{"formula": "SnPb7S2Se2Te4", "sg": "No. 107", "xc": "HSE", "remark": "doubtful: it includes the strain energy of another functional's geometry", "energy relative to the composition-weighted average of Pb4SSeTe2 and Sn4SSeTe2 in their P4mm forms [meV per atom]": 0.495}
{"formula": "Sn3PbSSeTe2", "sg": "No. 107", "xc": "rMS-RPBEl", "remark": "doubtful: it includes the strain energy of another functional's geometry", "energy relative to the composition-weighted average of Pb4SSeTe2 and Sn4SSeTe2 in their P4mm forms [meV per atom]": 2.221}